compound	space group	case	method	remark	result
NbRuO4	Cmmm	1 + 1 superlattice	LDA	-	electronic DOS in a window of about ±0.4 eV centered on the Fermi energy 0.672 states/eV per atom
Hg$_{2}$Cd$_{2}$S$_{2}$TeSe	R3m	1 + 1 superlattice	vdW-DF3-opt2	-	average volume per atom 29.1 A^3/atom
KRbBr2F2	Cmmm	1 + 1 superlattice	TM	-	calculated electronic band gap 2.37 eV
TaNbFe$_{4}$Pt$_{2}$	P4/mmm	1 + 1 superlattice	PBEsol+DMFT	-	max. long-lived d moment (PM state) 0.804 Bohr magnetons; maximum instantaneous local moment of a d shell 1.929 Bohr magnetons; mass enhancement m*/m 1.990
Ru$_{2}$NiAl	Fm$\bar{3}$m	-	r2SCAN	-	electronic DOS in a window of about ±0.4 eV centered on the Fermi energy 0.975 states/eV per atom
CsGdSe$_{2}$	R$\bar{3}$m	-	HSE12s	-	net magnetization 1.75 μB/atom
VCoSi$_{2}$	P4/nmm	-	r2SCAN	-	ρ 5.683 g/cm^3; mean nearest-neighbour distance 2.386 Å; cell length a 3.514 Å; c-axis length 7.856 Å; average distance d$_{avg}$ from Si to the 4 nearest atoms 2.367 Å
Sr$_{2}$Mg$_{4}$CuAu	Amm2	1 + 1 superlattice	vdW-DF-cx	-	electronic DOS in a window of about ±0.4 eV centered on the Fermi energy 0.552 states/eV per atom
HfVTe$_{4}$	P$\bar{3}$m1	1 + 1 superlattice	r2SCAN+D3(BJ)	-	electronic DOS in a window of about ±0.4 eV centered on the Fermi energy 0.507 states/eV per atom; spin polarisation near the Fermi level 55.09 %; single-crystal elastic constant C11 53.68 GPa; single-crystal elastic constant C12 48.13 GPa; single-crystal elastic constant C13 14.42 GPa; single-crystal elastic constant C33 32.99 GPa
Ca$_{6}$SnGeO$_{2}$	Pmma	2 + 2 superlattice	PBEsol	-	heat of formation -1.65 eV atom⁻¹
HfTiBr3Cl3	P31m	1 + 1 superlattice	r2SCAN+D3(BJ)	doubtful: the k-mesh, or the interpolation on it, may be too coarse	spin polarisation near the Fermi level 68.84 %; largest local spin magnetic moment μ$_{spin}$ 0.602 Bohr magnetons
CoAg$_{2}$NiAl$_{4}$	Pmmm	-	rVV10	-	net magnetization 0.06 μB/atom
CuHg$_{2}$BSe$_{2}$S$_{2}$	P$\bar{4}$	2 + 2 superlattice	r2SCAN	-	average volume per atom 20.9 A^3/atom
Au$_{2}$InSn	P$\bar{6}$m2	1 + 1 superlattice	r2SCAN+D3(BJ)-ATM	-	average volume per atom 22.2 A^3/atom
bcc elemental tantalum	-	-	MS-B86bl	-	electronic DOS in a window of about ±0.4 eV centered on the Fermi energy 1.317 states/eV per atom
Zr$_{2}$Ir$_{4}$SnSi	Amm2	1 + 1 superlattice	PBEsol	-	average volume per atom 16.6 A^3/atom